SCAN+rVV10 run on monoclinic La2RuRhGe4 in Pm, no. 6 finished: density of states within about 0.4 eV of the Fermi energy = 0.378 states/eV per atom
r2SCAN run on TaNbMo2C2 in P3m1, neutral C vacancy (next to 3 Mo and 3 Ta), 24-atom cell finished: density of states within about 0.4 eV of the Fermi energy = 0.518 states/eV per atom
WC run on L12 titanium trialuminide, Bi atom occupying a Ti lattice site, 1/8 substitution finished: density of states within about 0.4 eV of the Fermi energy = 0.582 states/eV per atom
PBEsol run on monoclinic Sc8FeCu2 in C2/m, no. 12, neutral Fe antisite on the Cu site, 33-atom supercell finished: density of states within about 0.4 eV of the Fermi energy = 0.903 states/eV per atom
HSEsol run on monoclinic TiTa5 in P21/m, no. 11 finished: density of states within about 0.4 eV of the Fermi energy = 1.129 states/eV per atom
r2SCAN run on hexagonal Zr4AlN3 in P63/mmc, no. 194, O atom occupying a N lattice site (site 1 of 2), 1/18 substitution finished: density of states within about 0.4 eV of the Fermi energy = 0.291 states/eV per atom
r²SCAN+SOC run on tetragonal TaMo in I4/mmm, no. 139 finished: density of states within about 0.4 eV of the Fermi energy = 0.649 states/eV per atom
optB88-vdW run on trigonal VTaC2 in P3, no. 143 finished: density of states within about 0.4 eV of the Fermi energy = 0.494 states/eV per atom
HSE06 run on tetragonal ThFe2Ge2 in I4/mmm, no. 139 finished: density of states within about 0.4 eV of the Fermi energy = 0.391 states/eV per atom
HSE06 run on tetragonal MgTi2Nb in P4/mmm, no. 123, Zr atom occupying a Ti lattice site, 1/16 substitution finished: density of states within about 0.4 eV of the Fermi energy = 0.947 states/eV per atom
r2SCAN run on Ba2ScHfO6 in Fm-3m, neutral O interstitial, 30-atom cell finished: density of states within about 0.4 eV of the Fermi energy = 0.640 states/eV per atom
r²SCAN+D3(BJ) run on 4H-elemental silver in P63/mmc, no. 194, substitutional Ca atom (site 2 of 2), 1/36 substitution (remark: doubtful) finished: density of states within about 0.4 eV of the Fermi energy = 0.252 states/eV per atom
r2SCAN run on tetragonal Ba2CuO4 in I4/mmm, no. 139, Ag atom occupying a Cu lattice site, 1/5 substitution finished: density of states within about 0.4 eV of the Fermi energy = 0.481 states/eV per atom
HSEsol run on tetragonal TiNb14Al in P4/mmm, no. 123, neutral Nb vacancy (site 4 of 5), 32-atom supercell finished: density of states within about 0.4 eV of the Fermi energy = 0.859 states/eV per atom
rev-vdW-DF2 run on rhombohedral HfTi5AlC3 in R3m, no. 160, Nb atom occupying a Hf lattice site, 1/4 substitution finished: density of states within about 0.4 eV of the Fermi energy = 0.520 states/eV per atom
r²SCAN+rVV10 run on cubic Ti6IrPd in Pm-3, no. 200, Cu atom occupying an Ir lattice site, 1/4 substitution finished: density of states within about 0.4 eV of the Fermi energy = 1.239 states/eV per atom
HSE06 run on monoclinic Nb3Ru5Co2Ag2 in Pm, no. 6 finished: density of states within about 0.4 eV of the Fermi energy = 0.435 states/eV per atom, near-E_F spin polarization = -4.30 %, largest local magnetic moment (spin contribution) = 1.980 μB
vdW-DF3-opt2 run on trigonal Rh3NiAl6 in P3m1, no. 156 finished: density of states within about 0.4 eV of the Fermi energy = 0.466 states/eV per atom
r2SCAN run on rhombohedral silver indium diselenide in R-3m, no. 166, Zn atom occupying an Ag lattice site, 1/7 substitution finished: density of states within about 0.4 eV of the Fermi energy = 0.171 states/eV per atom
rev-vdW-DF2 run on rhombohedral GeSi7C2 in R3m, no. 160, neutral interstitial C, 30-atom supercell finished: density of states within about 0.4 eV of the Fermi energy = 0.130 states/eV per atom
PBEsol run on Sc3Ir3BGe2 in P31m, neutral Ge-on-Ir antisite, 27-atom cell finished: density of states within about 0.4 eV of the Fermi energy = 0.346 states/eV per atom
HSE06 run on Mg7Al in I4/mmm, neutral Mg interstitial, 40-atom cell finished: density of states within about 0.4 eV of the Fermi energy = 0.359 states/eV per atom
r²SCAN+rVV10 run on tetragonal MgPt6Sn in P4/mmm, no. 123, neutral Pt vacancy (next to 4 Mg and 8 Pt), 32-atom supercell finished: density of states within about 0.4 eV of the Fermi energy = 0.600 states/eV per atom
r²SCAN+SOC run on monoclinic Sn2Mo2S7Te in Cm, no. 8 finished: density of states within about 0.4 eV of the Fermi energy = 0.381 states/eV per atom
HSE06 run on cubic Na3AuIn2 in Fd-3m, no. 227, neutral interstitial In, 24-atom supercell finished: density of states within about 0.4 eV of the Fermi energy = 0.278 states/eV per atom
PBEsol run on HfTaWSn in Pm finished: density of states within about 0.4 eV of the Fermi energy = 0.605 states/eV per atom, E_mix (ref. HfW2Sn and HfTa2Sn, both P21/m) = -37.67 meV per atom
PBEsol run on tetragonal Ti2Ta2NbRu5 in P4/mmm, no. 123 finished: density of states within about 0.4 eV of the Fermi energy = 0.643 states/eV per atom
r2SCAN run on tetragonal Ba2Au in I4/mmm, no. 139, Sr atom occupying a Ba lattice site, 1/18 substitution finished: density of states within about 0.4 eV of the Fermi energy = 0.880 states/eV per atom
HSE06 run on tetragonal ZnNi2Se4 in I41/amd, no. 141, neutral Zn antisite on the Ni site, 28-atom supercell finished: density of states within about 0.4 eV of the Fermi energy = 0.449 states/eV per atom
HSE06 run on ScZr9In2 in P4/mmm, neutral Zr-on-In antisite, 24-atom cell finished: density of states within about 0.4 eV of the Fermi energy = 0.927 states/eV per atom
HSE06 run on cubic Sr4Zn in Pm-3m, no. 221 finished: density of states within about 0.4 eV of the Fermi energy = 1.130 states/eV per atom
PBEsol run on cubic ScNiSn in F-43m, no. 216 finished: density of states within about 0.4 eV of the Fermi energy = 0.947 states/eV per atom